compound & symmetry & case & theory & remark & result \\
\hline
trigonal In$_{4}$NAs$_{2}$Sb & P3m1 & - & DFT (r2SCAN) & without LO-TO splitting & highest Γ-point phonon frequency 503 cm-1 \\
cubic VRuBi & F$\bar{4}$3m & - & DFT (PBEsol) & - & lowest zone-centre optic mode frequency (negative when imaginary) 167.9 cm-1 \\
Ru2AlSi & Fm-3m & - & SevenNet-l3i5 (machine-learned potential) & without LO-TO splitting & highest Γ-point phonon frequency 317 cm-1 \\
hexagonal C$_{6}$N$_{6}$O$_{3}$ & P6$_{3}$/m & at a pressure of 1 GPa & HSE06+D3(BJ) & - & lowest zone-centre optic mode frequency (negative when imaginary) 66.88 cm-1 \\
rhombohedral RbYIn$_{2}$F$_{6}$ & R3 & at a pressure of 3 GPa & DFT (r2SCAN) & - & lowest zone-centre optic mode frequency (negative when imaginary) 47.87 cm-1 \\
TlO & I4/mmm & - & DFT (r2SCAN) & - & lowest zone-centre optic mode frequency (negative when imaginary) 80.33 cm-1 \\
trigonal ordered Cd$_{0.125}$Hg$_{0.125}$Zn$_{0.75}$S & P3m1 & - & Stillinger-Weber (force field) & - & volume per atom 21.0 Å^3/atom \\
tetragonal FeCu$_{3}$ & P4/mmm & - & PBEsol+DMFT & - & calculated bandgap 0.00 eV \\
ZrCuZn2 & F-43m & on the lattice of ZrAuZn2 & hybrid DFT (HSE06) & - & density of states N(E) averaged over approximately E$_{F}$ ± 0.2 eV 0.309 states/eV per atom; average v$_{F}$ 7.699 10⁵ m/s \\
monoclinic PbCdBr$_{2}$I$_{2}$ & C2/m & - & DD-PBE0 & - & calculated lowest direct band-gap energy E$_{dir}$ 4.032 eV \\
monoclinic ordered SnS$_{0.5}$Se$_{0.5}$ & Cm & - & hybrid DFT (HSE06) & doubtful: the cell's symmetry or starting geometry may have kept it from a lower structure & volume per atom 26.1 Å^3/atom \\
tetragonal Sr$_{2}$CaAlN$_{3}$ & P4/mmm & - & DFT (r2SCAN) & - & volume per atom 18.4 Å^3/atom \\